Formula & Case & Functional & Remark & Result \\
\hline
C-adsorbed PdSi(010) surface in the MnP structure, 1 C atom per cell & surface area per cell: 137 Å² & r²SCAN + Boltzmann transport & this method missed its lab check on pure metals & diffuse scattering fraction 1 - p (0 for specular scattering) 0.774; surface-scattering contribution to the resistivity–thickness product per surface, thick-film limit, averaged over current directions 17.79 μΩ cm nm; resistivity increase due to surface scattering times film thickness, per surface, for thick films carrying current along [100] 14.88 μΩ cm nm; resistivity increase due to surface scattering times film thickness, per surface, for thick films carrying current along [001] 20.70 μΩ cm nm; diffuse scattering cross-section per defect, σ$_{diff}$ 44.6 Å²; defect contribution to resistivity times film thickness, relative to the clean surface and normalized to 1 defect/nm² 10.26 μΩ cm nm \\
D022 Al3Ti(112) under a thin melt-quenched TiN layer & layer of 44 atoms per nm², mean of 2 samples, 110 Å² surface cell & PBEsol + Boltzmann transport & the same calculation in r2SCAN missed its lab check on pure metals; a learned potential made the layer; so thin a layer can crystallize, which makes the result depend on the cell & diffuse scattering fraction 1 - p (0 for specular scattering) 0.909; surface-scattering contribution to the resistivity–thickness product per surface, thick-film limit, averaged over current directions 22.93 μΩ cm nm; resistivity increase due to surface scattering times film thickness, per surface, for thick films carrying current along [11$\bar{1}$] 27.19 μΩ cm nm; resistivity increase due to surface scattering times film thickness, per surface, for thick films carrying current along [1$\bar{1}$0] 18.67 μΩ cm nm \\
D022 Al3Hf(112) with 7.8 O atoms per nm², deposited at random and annealed & mean of 2 samples, 116 Å² surface cell & r²SCAN + Boltzmann transport & this method missed its lab check on pure metals & diffuse scattering fraction 1 - p (0 for specular scattering) 0.926; surface-scattering contribution to the resistivity–thickness product per surface, thick-film limit, averaged over current directions 24.56 μΩ cm nm; resistivity increase due to surface scattering times film thickness, per surface, for thick films carrying current along [11$\bar{1}$] 29.63 μΩ cm nm; resistivity increase due to surface scattering times film thickness, per surface, for thick films carrying current along [1$\bar{1}$0] 19.48 μΩ cm nm \\
Si-terminated fluorite-type CoSi$_2$(111) with one H adatom per surface cell & termination whose next layer down is (Co) at a depth of 0.77 Å, periodic surface cell of 147 Å² & r²SCAN + Boltzmann transport & this method missed its lab check on pure metals & diffuse scattering fraction 1 - p (0 for specular scattering) 0.367; resistivity size-effect coefficient per surface, Δρ × t, thick-film limit 6.93 μΩ cm nm; diffuse scattering cross-section per defect, σ$_{diff}$ 7.8 Å²; defect contribution to resistivity times film thickness, relative to the clean surface and normalized to 1 defect/nm² 1.48 μΩ cm nm \\
face-centred cubic iridium with a clean, flat (111) surface & primitive 2D unit cell of the surface & PBEsol + spin-orbit coupling + Boltzmann transport & the same calculation in r2SCAN missed its lab check & diffuse scattering fraction 1 - p (0 for specular scattering) 0.490; resistivity size-effect coefficient per surface, Δρ × t, thick-film limit 3.06 μΩ cm nm; degree of diffuse electron scattering 1 - p without relaxation (0 when purely specular) 0.489; thickness-normalised excess resistivity Δρ·d for one surface of a thick film, 100% diffuse scattering 6.23 μΩ cm nm \\
NiAl (CsCl-type) (210) plane, Ni-terminated, no roughness or adsorbates & primitive 2D unit cell of the surface & r²SCAN + Boltzmann transport & this method missed its lab check on pure metals & diffuse scattering fraction 1 - p (0 for specular scattering) 0.741; surface-scattering contribution to the resistivity–thickness product per surface, thick-film limit, averaged over current directions 9.67 μΩ cm nm; resistivity increase due to surface scattering times film thickness, per surface, for thick films carrying current along [001] 8.11 μΩ cm nm; resistivity increase due to surface scattering times film thickness, per surface, for thick films carrying current along [1$\bar{2}$0] 11.24 μΩ cm nm; degree of diffuse electron scattering 1 - p without relaxation (0 when purely specular) 0.737; thickness-normalised excess resistivity Δρ·d for one surface of a thick film, 100% diffuse scattering 13.06 μΩ cm nm \\
bcc Mo(110) with one surface Mo vacancy per cell & surface area per cell: 112 Å² & r²SCAN + Boltzmann transport & this method missed its lab check & diffuse scattering fraction 1 - p (0 for specular scattering) 0.440; surface-scattering contribution to the resistivity–thickness product per surface, thick-film limit, averaged over current directions 4.64 μΩ cm nm; resistivity increase due to surface scattering times film thickness, per surface, for thick films carrying current along [001] 5.20 μΩ cm nm; resistivity increase due to surface scattering times film thickness, per surface, for thick films carrying current along [1$\bar{1}$0] 4.08 μΩ cm nm; diffuse scattering cross-section per defect, σ$_{diff}$ 37.6 Å²; defect contribution to resistivity times film thickness, relative to the clean surface and normalized to 1 defect/nm² 3.96 μΩ cm nm \\
single Cl atom adsorbed on the fcc Cu(100) surface in each periodic cell & surface area per cell: 102 Å² & PBEsol + Boltzmann transport & the same calculation in r2SCAN missed its lab check & diffuse scattering fraction 1 - p (0 for specular scattering) 0.182; resistivity size-effect coefficient per surface, Δρ × t, thick-film limit 2.09 μΩ cm nm; diffuse scattering cross-section per defect, σ$_{diff}$ 18.0 Å²; defect contribution to resistivity times film thickness, relative to the clean surface and normalized to 1 defect/nm² 2.07 μΩ cm nm \\